Computed values

Task: estimate the r2SCAN meta-GGA result for Al₃Ir₂NiSc₂Ti (space group No. 38).
Answer: mean interband ε2 from 800 to 2500 nm 40

Q: What does r2SCAN meta-GGA give for LaPtAg (space group Pmma)?
A: The mean interband ε2 from 800 to 2500 nm is 26.

Q: What does r2SCAN meta-GGA give for Ge₃HfPd₃Sc₂ (space group No. 38)?
A: The mean interband ε2 from 800 to 2500 nm is 19.

Q: What does r2SCAN meta-GGA give for PPdTi (space group No. 189)?
A: The mean interband ε2 from 800 to 2500 nm is 25.

Task: estimate the r2SCAN meta-GGA result for Au₂PtZn₃ (space group No. 15).
Answer: mean interband ε2 from 800 to 2500 nm 23

Q: What does r2SCAN meta-GGA give for Co₃PdSb₈ (space group No. 10)?
A: The mean interband ε2 from 800 to 2500 nm is 19.

Q: What does r2SCAN meta-GGA give for InZr (space group No. 123)?
A: The mean interband ε2 from 800 to 2500 nm is 17.

Q: What does r2SCAN meta-GGA give for Ni3CoS4 (space group P-43m)?
A: The mean interband ε2 from 800 to 2500 nm is 24.